Simulation summary

| crystal | symmetry | case | functional | remark | result |
|---|---|---|---|---|---|
| amorphous In-Zn-O with In:Zn = 1:1 | - | O atom (bonded to 2 In and 2 Zn; 3.21 Å from the defect) at an O vacancy holding one H (charge -1; as H on metal; the missing O was bonded to 3 In and 1 Zn; nearest metals In at 1.7 Å, In at 2.3 Å, In at 2.5 Å, In at 2.5 Å and Zn at 3.5 Å) | HSE06 on r²SCAN geometries | such values missed their lab check; a learned potential made the glass; it may ionize in a larger cell; metals trap two of the electrons, and in HSE06 such forms are almost never as stable as charge +1; the sign means little, as η is near 1 | nuclear quadrupole coupling constant C_Q of ¹⁷O 1.41 MHz |
| clean Ru(0001) surface | - | bis(ethylcyclopentadienyl)ruthenium adsorbed on a full inhibitor layer of bis(dimethylamino)dimethylsilane (bound by SiMe2(NMe2)2 → SiC6H17N2* + ½ H2; 1.9 per nm²), 1.57 nm² supercell | r²SCAN+rVV10 | not checked against measurements | molecular ΔE_ads (negative for binding) -0.79 eV |
| lone Ir ad-atom on W(100) | - | - | transition-state theory on r²SCAN+rVV10 | this method missed its lab check on barriers; the slab's magnetism may be an artefact | k_hop,2 per path, second-easiest direction (T = 25 °C) 1.3e-13 s⁻¹; k_hop,2 per path, second-easiest direction (T = 100 °C) 1.5e-08 s⁻¹; k_hop,2 per path, second-easiest direction (T = 250 °C) 0.0087 s⁻¹; k_hop,2 per path, second-easiest direction (T = 400 °C) 14 s⁻¹ |
| H-covered AlN(0001)-2×2 with N adatoms | - | reaction SiH4(g) + H* → SiH3* + H2(g) (exchange with a surface group; the molecule's H atom bonds to the surface group's H atom, and the rest of the molecule stays on the surface) at a surface N adatom, 1.00 nm² cell | r²SCAN+rVV10 | - | transition-state interatomic distance of the H–H bond made in the reaction 0.80 Å; transition-state interatomic distance of the Si–H bond broken in the reaction 2.27 Å; transition-state interatomic distance of the N–H bond broken in the reaction 1.88 Å; lower bound on the size of the imaginary frequency along the reaction coordinate at the TS 362 1/cm |
| glassy InGaZnO4 | - | O atom (bonded to 2 Ga and 1 Zn; 3.45 Å from the defect) at an O vacancy (charge 0; the missing O was bonded to 1 In and 3 Zn; nearest metals In at 1.5 Å, Zn at 2.0 Å, Zn at 2.1 Å, Zn at 2.2 Å and Ga at 3.9 Å) | r²SCAN | not checked against measurements; a learned potential made the glass; with the core hole its sign may differ | O 1s XPS binding energy shift (initial-state approximation) referenced to the mean of all O sites in the defect-free film 0.24 eV; initial-state O 1s core-level shift (CLS) from the same atom's binding energy in the pristine structure 0.11 eV |
| gas-phase reaction ZnMeCl → ZnCl + Me | - | - | a collision-limit estimate on ωB97M(2)//PBE0-D3(BJ) | not checked against measurements | log₁₀ of the upper-bound high-pressure-limit rate coefficient in s⁻¹ at 200 °C -17.4; log₁₀ of the upper-bound high-pressure-limit rate coefficient in s⁻¹ at 300 °C -11.2; log₁₀ of the upper-bound high-pressure-limit rate coefficient in s⁻¹ at 400 °C -6.9 |
| the gas-phase oxidative addition PtCl2(CO) + CH4 → PtH(CH3)Cl2(CO) | - | - | ωB97X-D3(BJ) | a species has a lower, rearranged form | r_C–H (broken bond, product geometry) 2.43 Å; Mayer bond order (MBO) of the cleaved C–H bond in the product 0.04; Pt–C internuclear separation for the product's new bond 2.03 Å; Mayer bond order of the new Pt-C bond in the product 0.89; Pt–H internuclear separation for the product's new bond 1.50 Å; Mayer bond order of the new Pt-H bond in the product 0.94 |
| hydrogen-passivated Si0.5Ge0.5(100)-2×1 surface (one H on each dimer atom) | - | C atom (in C5H3F6O2; bonded to 3 F and C; one of 2 alike) of reacted hexafluoroacetylacetone (enol) (turned into C5H3F6O2 (with H from the slab, on Si)), surface coverage 0.82 nm⁻² | HSE06 ΔSCF on r²SCAN+rVV10 geometries | its lab check passed, but had no case like this; one random arrangement of the alloy; other products may be lower | C 1s binding energy (referenced to the vacuum level of the adsorbate-free surface, calibrated to one measured line) 297.25 eV |
| F–Mg pair (neutral atoms, isolated) | - | lowest-energy state found, classical scattering from the repulsive branch, Mg incident on F at rest, as a function of laboratory energy | scalar-relativistic r²SCAN | not checked against measurements | nuclear stopping cross-section ε_n at an incident energy of 228 eV 236 eV Å²; nuclear stopping cross-section ε_n at an incident energy of 684 eV 343 eV Å²; nuclear stopping cross-section ε_n at an incident energy of 2279 eV 484 eV Å²; nuclear stopping cross-section ε_n at an incident energy of 6838 eV 569 eV Å² |
| iPrOH adsorbed on bare Ir(111) | - | molecular adsorption, coverage 0.98 nm⁻² | vdW-DF2 | the same calculation in r2SCAN+rVV10 missed its lab check | adsorption energy (negative if bound) -0.60 eV |
| amorphous MoO3 with 4.1 OH per nm² (a model of molybdenum's native oxide) | - | MoCl5 adsorbed on a full inhibitor layer of 3-hexyne (bound by hexyne + H* → C6H11*; 2.7 per nm²), 1.46 nm² cell, gas at 10 Pa | transition-state theory on rev-vdW-DF2//r²SCAN+rVV10 | not checked against measurements; one patch of a glass that a learned potential made; with estimated vibrations | log10 of the fractional coverage of physisorbed or chemisorbed intact molecules in equilibrium with the gas at 400 °C, not counting reactions -10.1 |
| reaction CoCp(CO)2* + O* → CoCp(CO)* + CO2* on Co(0001) | - | - | r²SCAN+rVV10//rev-vdW-DF2 | this method puts whole depositions too far uphill; its magnetic state may differ from rev-vdW-DF2's | reaction energy with each species adsorbed separately 0.93 eV |
| Te–W pair (neutral atoms, isolated) | - | pair energy minus the sum of the isolated-atom energies, lowest state found | scalar-relativistic ωB97M-V | not checked against measurements | pair potential V(r) at r = 0.9 Å 470.1 eV; pair potential V(r) at r = 1 Å 300.1 eV |
| beta-gallium oxide | #12 | O-site N, O site with Ga coordination number 4 and average bond distance 2.01 Å, supercell moment 1 μB for charge 0, 0 μB for charge -1, metastable atomic arrangement for charge 0 | r²SCAN | from an extrapolated curve; such values missed their lab check | ΔE_rel at q = 0, initial geometry q = -1 0.96 eV; mean number of phonons emitted (Huang–Rhys factor) on relaxing in charge state 0 from the charge -1 geometry 28 |
| ionization of [TaF(OH)4(H2O)] in water to its conjugate base [TaF(OH)5]⁻ and H⁺ | - | - | r²SCAN-D4/SMD//B3LYP-D4 with 12 explicit outer waters | the same calculation in ωB97M-V/SMD missed its lab check; the method's mean absolute error on like measurements is 2.6 log units | ionisation constant pKa at 25 °C 6.1 |
| antipolar orthorhombic Pbca Hf0.5Zr0.5O2 with a germanium cation fraction of 9.38% | - | fully relaxed, single Zr15Hf14Ge3O64 SQS | r²SCAN | not checked against measurements | minimum pseudocubic lattice parameter 5.006 Å; b_pc (a_pc ≤ b_pc ≤ c_pc) 5.071 Å; longest pseudocubic axis 5.217 Å |